Computed values

| Crystal | Space group | Theory | Formation enthalpy [eV atom⁻¹] |
|---|---|---|---|
| CsKSn2O3 | C2 | MACE-MPA-0+D3(BJ) (machine-learned potential) | -1.6 |
| Cu2Hg2In2TeS5 | P1 | r2SCAN meta-GGA | -0.5 |